Simulation summary

| Formula | System | Theory | sum of the net atomic Bader charges over the adsorbate [e] | VL shift upon adsorption [eV] |
|---|---|---|---|---|
| GaEt3 adsorbed on hydroxylated monoclinic HfO2(-111), with 2.3 terminal OH and 2.3 bridging OH per nm² | coverage 0.76 per nm², intact | r2SCAN+rVV10 | -0.03 | 0.13 |